First-principles data

Crystal, Case, Method, Remark, Energy of the unreacted molecule adjacent to the bond vs. the isolated molecule and guest-free glass [eV]
porous organosilicate glass (SiCOH) with a CH3:Si ratio of 2:3 (Si27C18O45H54 model), "reaction Si-CH3 + H2O → Si-OH + CH4 of one molecule with one Si-CH3 bond, at one 1.84 Å bond picked as typical, with the attacked Si bonded to 3 O and 1 C, and the leaving C to 3 H and 1 Si at angles of 110°, 111° and 111° to the bond", r2SCAN+rVV10, not checked against measurements; the glass is a bond-switching model, -0.48
hydrogenated amorphous SiCN with 39 atomic percent hydrogen (simulated as Si36N22C28H54), "reaction Si-CH3 + H2S → Si-SH + CH4 of one molecule with one Si-CH3 bond, at one 1.88 Å bond picked for a low transition state, with the attacked Si bonded to 1 N and 3 C, and the leaving C to 3 H and 1 Si at angles of 106°, 112° and 116° to the bond", r2SCAN+rVV10, not checked against measurements; the glass is a bond-switching model, -0.40
hydrogenated amorphous silicon carbide (SiC:H) with 42% H (modelled as Si40C44H60), "reaction Si-Si + HCl → Si-Cl + H-Si of one molecule with one Si-Si bond, at one 2.4 Å bond picked for a low transition state, with the attacked Si bonded to 3 C and 1 Si, and the leaving Si to 3 C and 1 Si at angles of 96°, 101° and 118° to the bond", r2SCAN+rVV10, not checked against measurements; the glass is a bond-switching model, -0.31